With HSE06 on r2SCAN geometries, we obtain for an O atom (bonded to 1 In, 1 Ga and 2 Zn; 2.86 Å from the defect) at an O vacancy holding two H (charge 0; as two H on metals; the missing O was bonded to 3 In and 1 Zn; nearest metals In at 2.1 Å, In at 2.3 Å, Zn at 2.3 Å, In at 2.4 Å and Zn at 2.9 Å) in amorphous InGaZnO4 (remark: such values missed their lab check; a learned potential made the glass; includes a lasting rearrangement of the glass) a quadrupole coupling C_Q of ¹⁷O of 4.05 MHz.